Calculated properties

r²SCAN run on CaP [P-62m] finished: electron mass (in the ab plane) = 2.7 m_e, electron mass (along c) = 0.12 m_e
r²SCAN+rVV10 run on Ag2P2O5F2 [C2/c, no. 15] finished: electron mass (at 10° from c) = 0.46 m_e, electron mass (at 10° from the normal to the bc plane) = 0.50 m_e, electron mass (along b) = 0.54 m_e
r²SCAN+rVV10 run on K2NdPmS4 [P2/m, no. 10] finished: electron mass (at 4° from the normal to the ab plane) = 0.74 m_e, electron mass (across that direction) = 0.52 m_e
r²SCAN run on Fr2KAl3F12 [R-3m, no. 166] finished: electron mass (in the ab plane) = 0.44 m_e, electron mass (along c) = 0.50 m_e